Calculated properties

Q: What does r²SCAN give for a (101)-oriented surface of Ti5CuAl4 (P4/mmm) (8.3 Å slab)?
A: The surface energy γ is 2.21 J m-2.